DFT results

When cubic NbCoNiAl intermetallic (#216) is calculated with HSE06, the magnetic moment is 0.66 μB/atom.

When tetragonal Rb2RuCl5Br (#107) is calculated with WC, the magnetic moment is 0.22 μB/atom.

We ran PBEsol+SOC on a sheet of MnSnSe4 (C2/m) (2 layers) and found that its magnetic moment is 0.48 μB/atom.

When the (100) facet of tetragonal Pt3Ni intermetallic (#139) (5.7 Å film) is calculated with r²SCAN, the magnetic moment is 0.46 μB/atom.

When a free-standing 2D crystal of rhombohedral RhMn3Te8 (rhodium manganese telluride) (#166) (2 layers) is calculated with r2SCAN+rVV10, the magnetic moment is 0.72 μB/atom.

We ran EV93 on a (100)-cut slab of gadolinium vanadate (about 7 Å thick) and found that its magnetic moment is 1.17 μB/atom.

We ran r²SCAN on the (0001) facet of hexagonal MnNi3 intermetallic (#194) (4.0 Å film) and found that its magnetic moment is 1.51 μB/atom.

When the (11-20) surface of Co5Pd3 (P3m1) (3.9 Å film) is calculated with PBEsol, the magnetic moment is 1.28 μB/atom.

We ran r²SCAN on the (100) facet of monoclinic CsCaMnCl6 (cesium calcium manganese chloride) (#5) (10.4 Å film) and found that its magnetic moment is 0.44 μB/atom.

We ran r²SCAN on the (110) surface of Ti2CoCu (P4mm) (6.4 Å film) and found that its magnetic moment is 0.38 μB/atom.

When the (100) facet of tetragonal CrIr2Rh intermetallic (#119) (5.6 Å film) is calculated with r2SCAN+rVV10, the magnetic moment is 0.63 μB/atom.

We ran HSE06 on tetragonal PtCo2CuAl4 intermetallic (#139) and found that its magnetic moment is 0.35 μB/atom.

We ran PBEsol on monoclinic Co4Pt5Cu intermetallic (#8) and found that its magnetic moment is 0.89 μB/atom.

We ran LDA+U on a free-standing 2D crystal of orthorhombic plutonium tribromide (#63) (1 layer) and found that its magnetic moment is 1.25 μB/atom.

We ran HSE06 on the (11-20) facet of rhombohedral CoCuAl3 intermetallic (#160) (4.1 Å film) and found that its magnetic moment is 0.37 μB/atom.

We ran PBEsol on the (10-10) facet of hexagonal Fe3Sn intermetallic (#194) (4.6 Å film) and found that its magnetic moment is 1.76 μB/atom.

We ran mBEEF on the (111) facet of cubic CrIr3 intermetallic (#221) (6.5 Å film) (remark: doubtful) and found that its magnetic moment is 0.51 μB/atom.

We ran PBEsol on a (101) film of TiHg (about 14 Å thick, with Pd for the outermost Hg) (remark: doubtful) and found that its magnetic moment is 0.14 μB/atom.

We ran PBEsol on the (100) facet of tetragonal NpAsS (#129) (3.8 Å film) and found that its magnetic moment is 1.29 μB/atom.

When the (110) facet of triclinic BaSr2CrF8 (barium strontium chromium fluoride) (#2) (3.5 Å film) is calculated with r2SCAN+rVV10, the magnetic moment is 0.33 μB/atom.

We ran LDA+SOC on a (001)-cut slab of YbPdZn intermetallic (about 8 Å thick, with Ce for the outermost Yb) (remark: 4f moments left out) and found that its magnetic moment is 0.16 μB/atom.

When Fe3As (P63/mmc) is calculated with PBEsol+SOC, the magnetic moment is 1.48 μB/atom.

We ran PBEsol on the (10-10) surface of Co4ZnGa3 (R-3m) (3.5 Å film) and found that its magnetic moment is 0.55 μB/atom.

We ran SOGGA on ScMn2Ga4 (I4/mmm) and found that its magnetic moment is 0.59 μB/atom.